Simulation summary

Task: estimate the DD-PBE0 on HSE06 geometries result for a pair made of nitrogen at a substitutional site and germanium at a substitutional site in cubic diamond (C) (charge 0, spin 1/2, about Cs symmetry).
Answer: total spin-up minus spin-down population of the C atoms 0.81 electrons, total spin-up minus spin-down population of the Ge atoms 0.00 electrons and total spin-up minus spin-down population of the N atoms 0.19 electrons

Q: What does r2SCAN-D4//ωB97X-D3(BJ) give for the gas-phase formation of AlH(CH3O)2 and CH4 from AlH(CH3O)(CH3) and CH3OH by protonolysis (remark: the same calculation in ωB97M-V missed its lab check on activation energies)?
A: The 298 K activation enthalpy for the singlet channel measured from the separated-reactant asymptote is -32.3 kJ mol⁻¹.

Q: What does HSE06 on r2SCAN geometries give for the Ga vacancy at the Ga core of the 30° Shockley partial in GaP (F-43m) (Burgers vector 1/6⟨112⟩, line along ⟨110⟩, glide plane (111), core structure: glide set, with its core atoms paired along the line, one defect per 15.4 Å of line) (remark: not checked against measurements)?
A: The lowest-formation-energy charge state in the dislocation core, EF at midgap is -1 e, the stable q (bulk site, EF − EV = Eg/2) is -2 e, the ε(+3/+1) − E_VBM in the bulk is 0.37 eV, the ε(+1/-2) − E_VBM in the bulk is 1.01 eV and the ε(-2/-3) − E_VBM in the bulk is 1.12 eV.

Task: estimate the r2SCAN+rVV10 result for a free-standing (101) film of 8 cation layers cut from polar orthorhombic (Pca21) ZrO2 (polar axis c, with 3 × (O replaced by 2 F) on each face per 37 Å² cell) (remark: not checked against measurements; it may have no barrier to the lower form; only metastable).
Answer: mean F–cation distance for 4-fold cation-coordinated F inside the film 2.39 Å and mean q_Bader of F (4 cation neighbours, interior of the film) -0.81 e

Q: What does PBEsol on HSE06 geometries give for a pair made of yttrium substituting for lanthanum and yttrium substituting for lanthanum in A-La2O3 (charge -1, spin 1/2, about C1 symmetry, nucleus: La with 7 O at 2.36 to 2.89 Å, 3.73 Å from the atom with the most spin) (remark: the defect's images may have set the spin's place; the isotropic part lacks core polarization)?
A: The isotropic hyperfine constant a_iso of ¹³⁹La is -6.06 MHz and the ¹³⁹La dipolar hyperfine term A_dip (A∥ = A_iso + 2A_dip) is 3.42 MHz.

Q: What does r2SCAN+rVV10 give for a short-circuited TiC(111)/Ga0.67Sc0.33N(0001)/TiC(111) capacitor with a wurtzite film and Ti-terminated electrodes (8 cation planes thick, ordered alloy with zigzag chains of the rarer cation, rock-salt TiC strained to fit the film, single domain, at the interface that the polarization points away from) (remark: not checked against measurements; the electrode is strained by up to 6.3%; an interface reacted)?
A: The areal number density of film Sc to electrode Ti contacts is 10.6 per nm², the shortest contact distance between film Sc and electrode Ti atoms is 2.97 Å and the average Sc(film)–Ti(electrode) contact distance is 3.01 Å.

Q: What does HSE06 on r2SCAN geometries give for an O atom (bonded to 3 Ga; 3.61 Å from the defect) (the lower in coupling of 2 such) at interstitial H (charge -1; as a hydroxyl; nearest metals Ga at 2.4 Å, Ga at 2.6 Å, Ga at 3.0 Å, Ga at 3.4 Å and Ga at 3.4 Å) in Ga2O3 (amorphous) (remark: such values missed their lab check; a learned potential made the glass; metals trap two of the electrons; includes a lasting rearrangement of the glass)?
A: The C_Q(¹⁷O) is 5.78 MHz.

Q: What does PBEsol on HSE06 geometries give for Al on Hf's site next to interstitial Cu in monoclinic HfO2 (P21/c) (charge +1, spin 1/2, about C1 symmetry, nucleus: O with 1 Cu at 1.95 Å and 3 Hf at 2.14 to 2.23 Å, 1.95 Å from the atom with the most spin)?
A: The ¹⁷O isotropic hyperfine coupling constant is -34.4 MHz, the anisotropic ¹⁷O hyperfine coupling constant b (A∥ = a + 2b) is -17.8 MHz, the e²qQ/h for ¹⁷O is -3.56 MHz and the ∫(ρ↑ − ρ↓) dV over the atom's Voronoi cell is 0.106 electrons.

Q: What does r2SCAN with semicore states give for an O atom (bonded to 1 In and 2 Ga at 1.82 to 2.13 Å) in amorphous In-Ga oxide (In:Ga = 1:5) (defect-free, quenched sample 3) (remark: such values missed their lab check; a learned potential made the glass)?
A: The C_Q(¹⁷O) is 5.41 MHz.

Q: What does LAK on r2SCAN geometries give for a Ga atom (neighbours O at 1.75, 1.79 and 1.82 Å; nearest metal Ga at 2.84 Å; 2.15 Å from the defect) at an O vacancy (charge +2; the missing O was bonded to 2 Ga; nearest metals Ga at 2.2 Å, Ga at 2.7 Å, Ga at 2.9 Å, In at 3.4 Å and In at 3.5 Å) in amorphous InGaO_x (In/Ga = 1/2) (remark: such values missed their lab check; a learned potential made the glass)?
A: The gallium-71 quadrupolar coupling C_Q is 62.0 MHz and the asymmetry parameter η of the electric field gradient tensor is 0.48.

Q: What does r2SCAN give for an O atom (neighbours Zn at 2.05 Å (which has 4 O), In at 2.07 Å (5 O), In at 2.15 Å (5 O), In at 2.39 Å (5 O); 3.62 Å from the defect) at an O vacancy holding one H (charge -1; as H on metal; the missing O was bonded to 2 In and 2 Zn; nearest metals Zn at 1.9 Å, In at 1.9 Å, Zn at 2.1 Å, In at 2.4 Å and Zn at 2.7 Å) in amorphous In-Zn oxide (In:Zn = 1:3) (remark: such values missed their lab check; a learned potential made the glass; it may ionize in a larger cell; metals trap two of the electrons, and in HSE06 such forms are almost never as stable as charge +1)?
A: The C_Q(¹⁷O) is 3.23 MHz and the asymmetry parameter η of the electric field gradient tensor is 0.48.

Q: What does r2SCAN+rVV10 give for one Cl atom on free-standing graphene with a single C vacancy whose 3 rim atoms are replaced by N (remark: barely checked against measurements)?
A: The binding energy at the most stable site (relative to the free atom, positive if bound) is 1.34 eV, the ΔE relative to ½ Cl2, deepest site is -0.05 eV and the ΔE vs a pristine-sheet adatom (deepest site) is -0.45 eV.

Q: What does PBEsol ΔSCF on r2SCAN+rVV10 geometries give for a C atom (bonded to H and 2 C) of intact adsorbed RuCp2 on adsorbate-free β-Si3N4(0001) (coverage 0.67 per nm²) (remark: not checked against measurements; the surface is metastable, as it has a lower form; partly dissociated, with a bond stretched by over 18%; less sure, as electrons probably drifted into a level that the hole pulls down)?
A: The core-level C 1s binding-energy shift (relative to C bonded to H, 2 C and Ru in gaseous RuCp2) is -0.24 eV.

Task: estimate the HSE06 (relaxed in HSE06) result for fluorine incorporated in place of oxygen in the amorphous InGaZnO4 network (at an O site originally bonded to In at 2.05 Å, In at 2.06 Å, In at 2.12 Å, Fermi level at the conduction band minimum, against ½F2 and ½O2) (remark: a learned potential made the glass; not checked against measurements; one site in one model).
Answer: E_f (q = +1) -0.88 eV

Q: What does r2SCAN+rVV10 give for the etch step *Ga + *AsH2 + HF(g) → *Ga-F + AsH3(g) (HF turning AsH2 into AsH3; once the site has reacted with 2 HF) on bare GaAs(110) (1.35 nm² cell) (remark: its k-points omit Γ, so the gap may be too wide)?
A: The bottom of the slab's unoccupied states relative to vacuum at the end of the step, with any evolved gas removed is -4.29 eV.

Task: estimate the r2SCAN ΔSCF on r2SCAN+rVV10 geometries result for a C atom (in C2H5O; bonded to 2 H, O and C) of the adsorbed product of the step OH* + EtOH → OEt* + H2O on surface-hydroxylated bixbyite-structured In2O3(111) bearing 3.4 bridge-bonded OH per nm² (coverage 0.56 per nm²) (remark: the product may have lower forms).
Answer: C 1s core-level binding energy (CLBE, from the surface's pre-adsorption vacuum level, aligned to one measured peak) 290.51 eV

Task: estimate the r2SCAN + dilute-defect thermodynamics result for tetragonal MoSi2 (I4/mmm) (0.2 at.% excess Mo) (remark: this method missed its lab check on diffusion in compounds; may not be converged with the cell's size).
Answer: c-axis effective activation energy for diffusion mediated by Si vacancies at 300 °C, E_f + Em 2.25 eV

Task: estimate the r2SCAN result for a Ga atom (with a share of the trapped electrons; neighbours O at 1.87, 1.94, 1.95 and 2.03 Å; nearest metal Ga at 2.47 Å; 4.9 Å from the defect) at interstitial H (charge -1; as a hydroxyl; nearest metals Ga at 2.3 Å, Zn at 2.4 Å, Ga at 2.6 Å, Ga at 3.1 Å and Zn at 3.2 Å) in amorphous GaZnO_x (Ga/Zn = 5/1) (remark: not checked against measurements; a learned potential made the glass; metals trap two of the electrons; without the cell's charged background, about 0.2 eV higher per unit of positive charge; with the core hole its sign may differ).
Answer: ΔEB(Ga 1s, initial state) with respect to the pristine-film Ga average -0.57 eV and initial-state ΔBE(Ga 1s) vs. the same atom without the defect -0.16 eV

Task: estimate the HSE06 result for interstitial H in the near-interface region of the HfO2/GaN(0001) system (1.1 Å into the amorphous HfO2 from interface 1, the Ga face, (0001), of GaN against HfO2, bonded to 1 O at charge +1, bonded to 1 Ga + 1 Hf at charge -1) (remark: one site in one model).
Answer: net spin moment, q = +1 0.00 Bohr magnetons, d(H–O), shortest bond of the H atom, q = +1 0.999 Å and intrinsic atomic orbital charge, H atom, q = +1 0.38 e

Q: What does harmonic transition-state theory on optB88-vdW//rev-vdW-DF2 give for the dissociation of adsorbed CH3OH to adsorbed CH3O and H on Sc/Si-terminated ScSi(010) (unit cell with c < a < b) (remark: the same calculation in rev-vdW-DF2 missed its lab check on barriers)?
A: The base-10 logarithm of the forward reaction rate constant in s⁻¹ at 200 °C is 9.8, the base-10 logarithm of the forward reaction rate constant in s⁻¹ at 300 °C is 10.2, the base-10 logarithm of the forward reaction rate constant in s⁻¹ at 400 °C is 10.5, the log10 kb (s⁻¹ per site, unit coverages) at 300 °C is -3.1 and the log10 of the reaction probability per incident gas molecule at 300 °C is 0.0.

Task: estimate the r2SCAN+rVV10 result for an individual Mn atom on the (110) surface of Cu (remark: this method missed its lab check on metal adatoms).
Answer: adatom binding energy relative to the free atom (negative = bound) -3.096 eV

Task: estimate the r2SCAN+rVV10 result for the ligand transfer F* + HBr → Br* + HF, which hands Br to a top Al atom (originally bonded to 2 O and 2 F) on amorphous Al2O3 with 7.2 F per nm² (1.11 nm² cell) (remark: one patch of a glass that a learned potential made; the surface is metastable, as it has a lower form).
Answer: length of the Br–Al bond formed in the reaction, in the product geometry 2.24 Å

Q: What does TASK on r2SCAN+rVV10 geometries give for a ferroelectric o-phase (Pca21) Hf0.5Zr0.5O2 (001) layer between two grounded Ta-terminated TaN (111) contacts (8 cation planes thick, ordered alloy, rock-salt TaN strained to fit the film, abrupt single-domain model, polarization counted from cubic fluorite, with 1/2 O removed and 1/2 F added for each outermost cation at its top interface, polarized toward the top interface) (remark: not checked against measurements; an electrode reconstructed)?
A: The electric field in the film perpendicular to the interfaces (positive in the polarisation direction) is 4.7 MV/cm.

Task: estimate the r2SCAN+rVV10 result for the reaction O-SiH2Me* + NH3 → O-SiHMe(NH2)* + H2 (co-reactant's ligand exchange; following O-H* + SiH3Me → O-SiH2Me* + H2; the grafted Si is bonded to one O of the surface) on α-cristobalite SiO2(101) with 4.9 single silanols per nm² (1.63 nm² cell).
Answer: TS imaginary frequency (lower bound) 583 cm^-1